Simulation summary

TaCuS2 (P6_3mc), biaxially strained by +3% in the (0001) plane, cell otherwise fixed; PBE (remark: doubtful); near-Fermi-level density of states (DOS, window half-width ≈ 0.2 eV) 0.042 states/eV per atom
WNbO4 (Cmmm), at 4 GPa; optB88-vdW; near-Fermi-level density of states (DOS, window half-width ≈ 0.2 eV) 0.514 states/eV per atom
TaRuRhCo (Pmmm), external pressure of 2.5 GPa; PBE; near-Fermi-level density of states (DOS, window half-width ≈ 0.2 eV) 0.935 states/eV per atom; mean magnitude of the group velocity on the Fermi surface 3.744 10⁵ m/s
TaNb3N4 (P-6m2), +1% biaxial strain in the (10-10) plane; LDA; near-Fermi-level density of states (DOS, window half-width ≈ 0.2 eV) 0.194 states/eV per atom; E(ε) − E(0) 4.526 meV atom⁻¹; mean in-plane stress (negative in compression) 6.917 GPa